Computed values

Q: What does RPBE on r2SCAN geometries give for Si dissolved in OsAl in Pm-3m, #221 (chemical potentials bounded by the elemental phases or spontaneous vacancy formation, competing compounds not considered) (remark: the same calculation in r2SCAN missed its lab check; this route is in doubt)?
A: The equilibrium activation energy for diffusion by the Os vacancy mechanism, relative to its most stable site (Os-rich limit) is 4.34 eV, the equilibrium activation energy for diffusion by the Al vacancy mechanism, relative to its most stable site (Os-rich limit) is 5.49 eV, the equilibrium activation energy for diffusion by the Os vacancy mechanism, relative to its most stable site (Al-rich limit) is 2.17 eV and the equilibrium activation energy for diffusion by the Al vacancy mechanism, relative to its most stable site (Al-rich limit) is 6.22 eV.